Computed values

Compound & Case & Method & Remark & Result \\
\hline
a-SiO2 (4.1 Si-CH3/nm²) & C atom (in a molecule with no bond to the surface; bonded to 3 H and C) of intact adsorbed Si(nPr)(OMe)3, coverage 0.69 × 10¹⁴ cm⁻² & HSE06 ΔSCF on r²SCAN+rVV10 geometries & its lab check passed, but had no case like this; one small patch, and a learned potential made the glass & core-level C 1s binding energy (from the vacuum level of the adsorbate-free surface, calibrated to one measured line) 289.46 eV \\
monoclinic HfO2(-111) hydroxylated to 2.3 bridged and 2.3 terminal OH groups/nm² & C atom (bonded to 3 H and C; one of 4 alike) of intact adsorbed SiH3(NiPr2), coverage 0.76 × 10¹⁴ cm⁻² & r²SCAN ΔSCF on r²SCAN+rVV10 geometries & its lab check passed, but had no case like this & core-level C 1s binding energy (from the vacuum level of the adsorbate-free surface, calibrated to one measured line) 289.53 eV \\
clean Ru(0001) & C atom (bonded to 3 H and Si; C-Si 1.86 Å; one of 2 alike) of intact adsorbed SiHMe3, coverage 0.99 × 10¹⁴ cm⁻² & PBEsol ΔSCF on r²SCAN+rVV10 geometries & its lab check passed, but had no case like this; at best metastable, as a reacted form is lower & core-level C 1s binding energy (from the Fermi level, calibrated to one measured line) 283.85 eV \\
clean Mo(110) & C atom (bonded to H and 2 C, and to Mo of the surface; C-C 1.43 to 1.46 Å, C-surface Mo 2.21 Å; one of 3 alike) of intact adsorbed benzene, coverage 0.89 × 10¹⁴ cm⁻² & RPBE ΔSCF on r²SCAN+rVV10 geometries & its lab check passed, but had no case like this & core-level C 1s binding energy (from the Fermi level, calibrated to one measured line) 283.97 eV \\
hydroxylated α-Al2O3(0001) termination with 15.3 μ-OH/nm² & C atom (in C6H16HfN2; bonded to 2 H, N and C; C-N 1.45 Å, C-C 1.52 Å) of the adsorbed product of the step O-H* + O-Hf(NEtMe)3* → (O)2Hf(NEtMe)2* + HNEtMe (earlier: Hf(NEtMe)4 binds at O-H and loses NEtMe as HNEtMe), coverage 0.73 × 10¹⁴ cm⁻² & PBEsol ΔSCF on r²SCAN+rVV10 geometries & its lab check passed, but had no case like this; the product may have lower forms & core-level C 1s binding energy (from the vacuum level of the adsorbate-free surface, calibrated to one measured line) 289.68 eV \\
silicon (100) surface in the 2×1 reconstruction with one fluorine atom bonded to each dimer atom & C atom (bonded to 3 H and N; one of 2 alike) of intact adsorbed HNMe2, coverage 0.85 × 10¹⁴ cm⁻² & HSE06 ΔSCF on r²SCAN+rVV10 geometries & - & core-level C 1s binding energy (from the vacuum level of the adsorbate-free surface, calibrated to one measured line) 291.86 eV \\
bare RuAl(110) & C atom (bonded to H and 2 C, and to Ru of the surface; one of 2 alike) of intact adsorbed (benzene)(1,3-cyclohexadiene)ruthenium, coverage 1.00 per nm² & RPBE ΔSCF on r²SCAN+rVV10 geometries & its lab check passed, but had no case like this; partly dissociated, with a bond stretched by over 18%; at best metastable, as a reacted form is lower & core-level C 1s binding energy (from the Fermi level, calibrated to one measured line) 284.23 eV \\
Ir(111)-(2×2)-O (θ = 1/4, fcc sites) & C atom (in CH3Zn; bonded to 3 H and Zn) of reacted ZnMe2 (split into CH3Zn (on Ir) and CH3 (on Ir)), coverage 0.98 × 10¹⁴ cm⁻² & RPBE ΔSCF on r²SCAN+rVV10 geometries & its lab check passed, but had no case like this; other products may be lower & core-level C 1s binding energy (from the Fermi level, calibrated to one measured line) 282.81 eV \\